formula  space group  system  theory  remark  result
monoclinic HfO2  P21/c  Si on Hf's site next to interstitial N, charge +2, spin 1/2, about C1 symmetry, nucleus: Si with 4 O at 1.64 to 1.85 Å and 1 N at 1.78 Å, part of the defect, 1.78 Å from the atom with the most spin  PBEsol on HSE06 geometries  -  net unpaired spin inside the atomic Voronoi polyhedron 0.009 electrons
4H-silicon carbide  No. 186  complex of Si-site Ti and C-site Cl, 4H polytype, charge 0, spin 1/2, on the quasi-cubic site of C and the quasi-cubic site of Si, about Cs symmetry, nucleus: Si with 4 C at 1.84 to 1.94 Å, 2.7 Å from the atom with the most spin, mean of 2 alike  DD-PBE0 on HSE06 geometries  the ground state is unsure  net unpaired spin inside the atomic Voronoi polyhedron 0.020 electrons
hexagonal La2O3  P-3m1  N on O's site next to interstitial H, charge -1, spin 1/2, on the O site with 6 La at a mean 2.73 Å, about C3v symmetry, nucleus: La with 7 O at 2.36 to 2.82 Å, 4.23 Å from the atom with the most spin, mean of 3 alike  hybrid DFT (HSE06)  this charge is never the stable one  net unpaired spin inside the atomic Voronoi polyhedron 0.044 electrons; net p-electron spin within the atom's projector augmented-wave sphere 0.001 electrons; atomic d spin population ρd (PAW sphere) 0.018 electrons; f-orbital spin population in the atom's PAW sphere 0.006 electrons